{"formula": "orthorhombic CaPt2Al", "sg": "Pmmn, no. 59", "xc": "r2SCAN", "spectral width of the indefinite-permittivity range [eV]": 0.22, "average interband ε₂ between 800 and 2500 nm": 26}
{"formula": "hexagonal Mo2Fe3Si", "sg": "P63/mmc, no. 194", "xc": "r2SCAN", "spectral width of the indefinite-permittivity range [eV]": 0.00, "average interband ε₂ between 800 and 2500 nm": 48}
{"formula": "tetragonal Sc5Pd4Ag", "sg": "P4/mmm, no. 123", "xc": "r2SCAN", "spectral width of the indefinite-permittivity range [eV]": 0.00, "average interband ε₂ between 800 and 2500 nm": 12}
{"formula": "rhombohedral La3YPt8", "sg": "R3m, no. 160", "xc": "r2SCAN", "spectral width of the indefinite-permittivity range [eV]": 0.00, "average interband ε₂ between 800 and 2500 nm": 46}
{"formula": "SrAu2Zn2", "sg": "I4/mmm", "xc": "r2SCAN", "spectral width of the indefinite-permittivity range [eV]": 0.00, "average interband ε₂ between 800 and 2500 nm": 29}
{"formula": "Cu4Zn5Ga", "sg": "C2/m", "xc": "r2SCAN", "spectral width of the indefinite-permittivity range [eV]": 0.00, "average interband ε₂ between 800 and 2500 nm": 51}
{"formula": "monoclinic YPdAl3", "sg": "P21/m, no. 11", "xc": "r2SCAN", "spectral width of the indefinite-permittivity range [eV]": 0.00, "average interband ε₂ between 800 and 2500 nm": 32}
{"formula": "rhombohedral CaAg3Sn3", "sg": "R-3, no. 148", "xc": "r2SCAN", "spectral width of the indefinite-permittivity range [eV]": 0.00, "average interband ε₂ between 800 and 2500 nm": 52}